step in which adsorbed CH3C(O)2CHC(CH2)O and adsorbed O react to give adsorbed CH3C(O)2CHC(CH)O and adsorbed OH on Mo(110) | harmonic transition-state theory on optB88-vdW//rev-vdW-DF2 (remark: the same calculation in rev-vdW-DF2 missed its lab check on barriers) | log10 of the forward rate constant in s⁻¹ at 200 °C, per site at unit coverages: -2.9 | log10 of the forward rate constant in s⁻¹ at 300 °C, per site at unit coverages: -0.1 | log10 of the forward rate constant in s⁻¹ at 400 °C, per site at unit coverages: 1.8 | 300 °C reverse rate constant per site at unit coverages, log10(k/s⁻¹): 7.5